Calculated properties

compound & case & functional & remark & result \\
\hline
the reaction HCHO* → HCO* + H* on Ru(0001) precovered with 2.9 PF3 per nm² & 1.02 nm² cell & rev-vdW-DF2 & not checked against measurements & ΔE of reaction with adsorbates at infinite separation -0.36 eV \\
RuAl(110) with a terrace F coverage of 1.0 nm⁻² & etch step *RuF2 + *F → RuF3(g) (the Ru is an adatom, and takes F from the terrace), in-plane supercell area: 1.00 nm2 & rev-vdW-DF2//r2SCAN+rVV10 & not checked against measurements; a structure isn't fully relaxed; its electronic state is in doubt; r2SCAN+rVV10's magnetism here may be an artefact; the open-shell product is less sure & reaction energy to the separated products 5.43 eV; desorption energy of the gaseous reaction product 4.62 eV; ΔE_des of the volatile product from its most stable adsorbed configuration located 5.32 eV \\
HfSiO4 in non-crystalline form & reaction Si-O + HCl → Si-Cl + H-O of one molecule with one Si-O bond, at a representative 1.65 Å Si–O bond, with the attacked Si coordinated by 4 O, and the leaving O by 1 Si and 2 Hf at 125° and 137° to that bond & PBE0-D3(BJ) on r2SCAN+rVV10 geometries & the same calculation in r2SCAN+rVV10 missed its lab check on reaction energies; a learned potential made the glass; other bonds change too; the search is unsure in glasses with a metal & E(product) − E(empty glass) − E(free molecule) 0.96 eV \\
reaction CH3NC(CH2)NCH2* → CH3NC(CH2)N* + CH2* on Al/Cu-terminated η2-CuAl(001) (axes b < c < a) & - & RPBE//rev-vdW-DF2 & not checked against measurements & ΔE of reaction with adsorbates at infinite separation -0.80 eV \\
surface reaction ZrI4* + AlH3* → AlH3I* + ZrI3* on Al-terminated D0_23-ZrAl3(110) & - & optB88-vdW//rev-vdW-DF2 & this method puts whole depositions too far uphill & ΔE of reaction with adsorbates at infinite separation 0.44 eV \\
Si40O40N18C10H14 model of amorphous SiOCN with 11 at.% hydrogen & reaction Si-N + H2S → Si-SH + H-N of one molecule with one Si-N bond, at one 1.74 Å bond picked for a low transition state, with the attacked Si bonded to 1 O, 1 N and 2 C, and the leaving N to 1 H and 2 Si at angles of 113° and 121° to the bond & PBE0-D3(BJ) on r2SCAN+rVV10 geometries & the same calculation in r2SCAN+rVV10 missed its lab check on reaction energies; the glass is a bond-switching model; the attacked bond doesn't fully break & E(product) − E(empty glass) − E(free molecule) 0.11 eV \\
MgF2(110) & ligand transfer F* + GeCl4 → Cl* + GeFCl3, which hands Cl to a top Mg atom (originally bonded to 5 F), 1.58 nm² cell & HSE06-D3(BJ)//r2SCAN+rVV10 & not checked against measurements; the ligand ends on another atom & overall reaction energy, separated reactants to separated products 0.40 eV \\
*CHCN → *CH + *CN on the Al-terminated (100) facet of NiAl & - & optB88-vdW//rev-vdW-DF2 & not checked against measurements & ΔE of reaction with adsorbates at infinite separation 0.06 eV \\
amorphous Si3N4 with 4.3 NH2 and 4.3 NH per nm² & etch step (*N)2(*NH)Si(NH2) + HCl(g) → (*N)2SiCl(NH2)···*NH2 (HCl adding across the Si-N back bond (to *NH)), at the Si that starts bonded to N at 1.71, N at 1.71, N at 1.81 and N at 1.85 Å, 1.16 nm² cell & RPBE//r2SCAN+rVV10 & not checked against measurements; its edge-sharing tetrahedra may be unusually reactive; one patch of a glass that a learned potential made; one site of one small amorphous model; other bonds change too; the surface is metastable, as it has a lower form & reaction energy ΔE_r (product relative to isolated reactants) -2.00 eV \\
CH3OH* dissociation to CH3O* + H* on CO/Ir(211) with 9.1 CO species/nm² & periodic surface cell of 1.09 square nanometres & r2SCAN+rVV10//rev-vdW-DF2 & not checked against measurements & ΔE of reaction with adsorbates at infinite separation 0.38 eV \\
fluorine-passivated Si0.5Ge0.5(100)-2×1 surface with a single F bonded to every dimer atom & etch step (*Ge)(*Si)(*SiF)GeF + F2(g) → (*Si)(*SiF)GeF2 + *GeF (F2 breaking the Ge-Ge back bond), initial d(Ge–F) = 1.75 Å, d(Ge–Si) = 2.40 and 2.47 Å, d(Ge–Ge) = 2.43 Å at the reacting Ge, cleaved bond 2.43 Å, cell area 1.22 nm² & RPBE//r2SCAN+rVV10 & not checked against measurements; one random arrangement of the alloy & reaction energy ΔE_r (product relative to isolated reactants) -4.72 eV \\
the reaction Mo(PF3)4* → Mo(PF3)3* + PF3* on Mo/Si-terminated tetragonal MoSi2(110) & - & r2SCAN+rVV10//rev-vdW-DF2 & this method puts whole depositions too far uphill; a ligand is bound by another atom than usual & ΔE of reaction with adsorbates at infinite separation -1.09 eV \\
the reaction SiF3N(CH3)2* → N(CH3)2* + SiF3* on Ni/Si-terminated NiSi(010) (axes b < a < c) & - & RPBE//rev-vdW-DF2 & not checked against measurements & ΔE of reaction with adsorbates at infinite separation -0.73 eV \\
dissociation of adsorbed O3 into adsorbed O2 and O on Rh(211) with 1.7 preadsorbed Cp ligands per nm² & periodic surface cell of 1.78 square nanometres & r2SCAN+rVV10//rev-vdW-DF2 & not checked against measurements; an adsorbed state may be short-lived; it may split as it lands; the search may have missed a lower arrangement of the layer; the slab's lower magnetic state isn't used & ΔE of reaction with adsorbates at infinite separation -3.02 eV \\
reaction Sc(N(CH3)2)* → Sc* + N(CH3)2* on Sc/Si-terminated ScSi(010) (axes c < a < b) & - & r2SCAN+rVV10//rev-vdW-DF2 & this method puts whole depositions too far uphill & ΔE of reaction with adsorbates at infinite separation 1.01 eV \\
ScF3(100) at its fivefold site & ligand transfer F* + HBr → Br* + HF, which hands Br to a top Sc atom (originally bonded to 5 F), 1.62 nm² cell & ωB97M-V//r2SCAN+rVV10 & not checked against measurements & overall reaction energy, separated reactants to separated products -0.09 eV; reaction energy from the separated reactants to the adsorbed products, before desorption -0.38 eV; desorption energy of the gaseous reaction product 0.29 eV \\
CH3OH* → CH3O* + H* on Mo(321) precovered with 7.2 Cl/nm² & periodic surface cell of 1.11 square nanometres & optB88-vdW//rev-vdW-DF2 & not checked against measurements & ΔE of reaction with adsorbates at infinite separation -1.13 eV \\
SiH4* dissociation to SiH3* + H* over Si-precovered, Si-terminated NbSi2(10-12) (13.7 adatoms/nm²) & periodic surface cell of 1.53 square nanometres & optB88-vdW//rev-vdW-DF2 & not checked against measurements; the layer has a lower arrangement that the search missed & ΔE of reaction with adsorbates at infinite separation -0.88 eV \\
reaction CH4* → CH3* + H* on Si-terminated PtSi(011) (axes b < a < c) precovered with 3.8 CH3 per nm² & periodic surface cell of 1.58 square nanometres & RPBE//rev-vdW-DF2 & not checked against measurements & ΔE of reaction with adsorbates at infinite separation -0.80 eV \\
amorphous HfO2 with 6.7 OH per nm² & etch step *Hf + *OH + HF(g) + NH3(g) → *Hf-F + H2O(g) + NH3(g) (HF turning OH into H2O, with NH3 as the proton's relay), 1.19 nm² cell & HSE06-D3(BJ)//r2SCAN+rVV10 & not checked against measurements; one patch of a glass that a learned potential made; the product is barely a minimum & reaction energy from the separated reactants to the adsorbed products, before desorption -1.52 eV \\
GeS2 in non-crystalline form & reaction Ge-S + H2S → Ge-SH + H-S of one molecule with one Ge-S bond, one representative site, d(Ge–S) = 2.21 Å, ∠Ge–S–Ge = 98°, attacked Ge bound to 4 S, leaving S to 2 Ge & r2SCAN+rVV10 & this method missed its lab check on reaction energies; a learned potential made the glass & E(product) − E(empty glass) − E(free molecule) 0.64 eV \\
densified form of amorphous SiO2 & reaction Si-O + NH3 → Si-NH2 + H-O of one molecule with one Si-O bond, breaking one 1.64 Å bond, chosen for its low saddle-point energy, between an attacked Si with 4 O ligands and a leaving O linking 2 Si at an angle of 122° & r2SCAN on r2SCAN+rVV10 geometries & the same calculation in r2SCAN+rVV10 missed its lab check on reaction energies; the glass is a bond-switching model & E(product) − E(empty glass) − E(free molecule) 0.21 eV \\
reaction Hf(NH3)CpCl* → Hf(NH3)(Cp)* + Cl* on Hf/N-terminated HfN(100) & - & rev-vdW-DF2 & this method puts whole depositions too far uphill & ΔE of reaction with adsorbates at infinite separation 0.38 eV \\
H-covered Si(001)-2×1, strained by −1.5% in its plane & reaction H* + H* → H2(g) (recombinative desorption; both atoms leave one Si atom) with both atoms from the first of two neighbouring top atoms that aren't dimerised (SiH-H and SiH-H), 2.29 nm² simulation cell & ωB97M-V//r2SCAN+rVV10 & not checked against measurements & reaction energy ΔE before by-product desorption, products adsorbed 2.04 eV \\